Calculated properties

Within r²SCAN+rVV10, Li2AgYBr6 (space group C2) is found to have a main component V_zz of the EFG tensor at Ag of -0.96 ×10²¹ V/m², a silver electric field gradient (EFG) asymmetry parameter of 0.95, a main component V_zz of the EFG tensor at Y of 1.54 ×10²¹ V/m² and an yttrium electric field gradient (EFG) asymmetry parameter of 0.38.
Ir3Ti2Zr (space group No. 123) was studied in r2SCAN meta-GGA, where its 450 nm reflectance equals 50 %, its 550 nm reflectance equals 59 %, its 633 nm reflectance equals 57 % and its 650 nm reflectance equals 56 %.